Calculations on a slab model of the (110) surface of RhPt2Ni2Al5 (about 8 Å thick (on the ordered crystal's own axes), with Ag for the outermost Pt) with HSE06 yield a work function φ of 4.76 eV.
Calculations on the (100) face of MgCuZn2Se4 [I-42m] (5.6 Å film) with HSE06 yield a DOS within ~0.2 eV of EF of 0.343 states/eV per atom.
With HSE06, we obtain for the (110) surface of Fe5Pt4Pd [P4/mmm] (7.6 Å film) a DOS within ~0.2 eV of EF of 0.370 states/eV per atom, a spin polarization ratio near the Fermi energy of -39.36 % and a highest spin magnetic moment among all atomic sites of 3.656 Bohr magnetons.
Calculations on a neutral carbon vacancy in Hf8C2N3 [C2/m] (26-atom cell) with r²SCAN yield an average outward displacement of the defect's nearest neighbors of 0.036 Å and a max. displacement of host atoms of 0.107 Å.
Calculations on a neutral Mn vacancy in Hf2CrMn3 [R-3m] (24-atom cell) with r²SCAN (remark: doubtful) yield a DOS within ~0.4 eV of EF of 0.767 states/eV per atom, a spin polarization ratio near the Fermi energy of -6.59 %, a net spin magnetic moment per cell of 10.66 Bohr magnetons and a highest spin magnetic moment among all atomic sites of 2.414 Bohr magnetons.
With PET-OMAD-S (machine-learned potential), we obtain for the (110) face of TlPS3 [Immm] (15.4 Å film) a surface energy of 0.06 J/m².
Calculations on BaSnO2 [Pmmn] with r2SCAN+D3(BJ) yield an average volume per atom of 23.8 Å³/atom.
With r²SCAN, we obtain for a neutral S-on-B antisite in SrYBS4 [P21/m] (28-atom cell) an average outward displacement of the defect's nearest neighbors of 0.270 Å and a max. displacement of host atoms of 0.387 Å.
With HSE12, we obtain for the (010) face of KCl2 [C2/m] (8.6 Å film) a CBM depth below vacuum of 3.08 eV.
With r²SCAN, we obtain for a zinc-on-boron substitution in magnesium boron nitride [P4/mmm] (1 in 8) a substitution energy of 2.95 eV.
With PBEsol, we obtain for a molybdenum-on-chromium substitution in Cu4CrSe4 [I-42m] (1 in 4) a substitution energy of 0.46 eV.
Calculations on V6Pd3NiAg2 [C2/m] with r2SCAN+rVV10 yield a calculated Eg of 0.00 eV.